Computed values

According to RPBE//rev-vdW-DF2, the reaction Zr(N(CH3)2)3Cp(g) + 2 [Al(N(CH3)2)3]2(g) → ZrAl3(s) + AlCp(g) + 15 CH3NCH2(g) + 15/2 H2(g) (remark: this method missed its lab check, putting depositions too far uphill) has a reaction energy without zero-point or thermal corrections of 19.55 eV, a ΔrG at 200 °C, pi = 1 bar for every gas of 1.67 eV, a ΔrG at 300 °C, pi = 1 bar for every gas of -1.47 eV and a ΔrG at 400 °C, pi = 1 bar for every gas of -4.62 eV.
At the r2SCAN+rVV10 level, a shorted capacitor of wurtzite Ga0.67Sc0.33N (0001) between Zr-ended ZrN(111) electrodes (8 cation planes thick, ordered alloy with zigzag chains of the rarer cation, rock-salt ZrN strained to fit the film, single domain) (remark: not checked against measurements; an interface reacted; carriers spilled into the film in r2SCAN+rVV10, so barriers and fields reflect a pinned band edge, not the interface) shows an out-of-plane polarisation at the film centre normalised to the bulk value of 106 %.
At the binary-encounter-Bethe (BEB) theory on G0W0 levels//ωB97X-D3(BJ) level, gaseous GeH2I (name: iodogermyl radical) (remark: not checked against measurements) shows an electron-impact total ionization cross section (TICS) at 10 eV of 0.217 Å², an electron-impact total ionization cross section (TICS) at 12 eV of 1.27 Å², an electron-impact total ionization cross section (TICS) at 15 eV of 3.30 Å², an electron-impact total ionization cross section (TICS) at 20 eV of 5.98 Å², an electron-impact total ionization cross section (TICS) at 30 eV of 9.02 Å² and an electron-impact total ionization cross section (TICS) at 50 eV of 10.5 Å².
According to HSE06 ΔSCF, an O atom (bonded to 2 Si at 1.60 to 1.61 Å with an angle of 135°; 4.0 Å from the defect's centre; 2.3 Å into the amorphous SiO2 from the SiO2/HfO2 interface nearest the channel's lower face) at an O vacancy (charge 0; 2.5 Å into the amorphous SiO2 from the Si/SiO2 interface at the channel's lower face) in a stack of HfO₂/SiO₂ (IL)/Si(001) (remark: atoms' shifts narrowly missed their lab check; one small model of the interface; atoms move off their sites) has a shift in the oxygen 1s binding energy from its average in the interior of the amorphous SiO₂ on the channel's upper face in the structure without the defect of 0.17 eV.
According to r2SCAN, a Zn atom (with a share of the trapped electrons; neighbours O at 1.95, 2.00 and 2.15 Å; nearest metal In at 2.72 Å; 1.75 Å from the defect) at an O vacancy (charge 0; the missing O was bonded to 2 In and 2 Zn; nearest metals In at 1.5 Å, Zn at 1.8 Å, Zn at 2.2 Å, Ga at 3.0 Å and In at 3.1 Å) in a-InGaZnO (In:Ga:Zn = 1:1:4) (remark: a learned potential made the glass) has an excess s-electron population in the atomic sphere over that of the same atom in the absence of the defect of 0.06.
According to r2SCAN ΔSCF on r2SCAN+rVV10 geometries, a surface Si atom (bonded to 3 O, and to N of the adsorbate; 1.4 Å below the adsorbate-free surface's top heavy atom) beside reacted Mo(NMe2)4 (inserted into a surface Si-O bond) on amorphous SiO₂ surface at a coverage of 4.1 F atoms per nm² (coverage 0.69 per nm²) (remark: its lab check passed, but had no case like this; one small patch, and a learned potential made the glass; the surface is metastable, as it has a lower form; other products may be lower) has an EB(Si 2p3/2) (adsorbate-free surface E_vac = 0, calibrated to one experimental line) of 109.02 eV, a XPS chemical shift of Si 2p3/2 from the substrate component of -0.49 eV, an initial-state Si 2p3/2 chemical shift referenced to the substrate signal of -0.07 eV and a Si 2p3/2 final-state shift vs. the substrate line of -0.42 eV.
According to PBEsol on HSE06 geometries, Hf on Al's site next to N on O's site in alpha-Al2O3 in R-3c (charge -1, spin 1/2, about C1 symmetry, nucleus: O with 3 Al at 1.79 to 1.99 Å and 1 Hf at 2.08 Å, 2.08 Å from the atom with the most spin) has a ¹⁷O A_iso of 1.11 MHz, an axial component of the ¹⁷O hyperfine tensor, (A∥ − A_iso)/2 of -4.91 MHz and an integrated spin magnetization in the atom's Voronoi volume of 0.064 electrons.
At the r2SCAN level, antipolar Pbca-HfO₂ with 6.25% of the host cations replaced by gadolinium and 1.56% of the oxygen sites left vacant to compensate (clamped to the polar phase's (111) plane at +2% biaxial strain, in its own lowest orientation, one quasi-random Hf30Gd2O63 cell) (remark: not checked against measurements) shows an energy relative to the polar orthorhombic Pca2_1 film of -8.9 meV per formula unit.